Calculated properties

Crystal	Method	Remark	Reaction enthalpy ΔHr (298 K) [kJ mol⁻¹]
the gas-phase ligand exchange PtH(CH3)(CO)2 + AlH3 → PtH2(CO)2 + AlH2(CH3)	r2SCAN-D4//ωB97X-D3(BJ)	not checked against measurements	-53.7
homogeneous gas reaction in which RuOF4 and Al(CH3)2Cl swap ligands to yield RuOClF3 and Al(CH3)2F	CCSD(T)//ωB97X-D3(BJ)	not checked against measurements	-71.1
homogeneous gas reaction in which VCl4 and AlH(CH3)2 swap ligands to yield VHCl3 and Al(CH3)2Cl	PW6B95-D3(BJ)//ωB97X-D3(BJ)	not checked against measurements	-38.0
RhCl(CO)2 + GeH4 → RhH(GeH3)Cl(CO)2 (gas phase, oxidative addition)	PBE0-D3(BJ)//ωB97X-D3(BJ)	the same calculation in ωB97M-V missed its lab check on transition metals' reaction enthalpies	-74.4